First-principles data

- Ta3Mn8In (P3m1): r2SCAN meta-GGA plasma frequency 1.05 eV, root-mean-square Fermi velocity 0.97 ×10⁵ m/s, λ × ρ0 48.1 ×10⁻¹⁶ Ω m², minimum unscreened plasma frequency 1.00 eV, ωp,max 1.14 eV, figure of merit ρλ along the optimal transport axis 43.9 ×10⁻¹⁶ Ω m²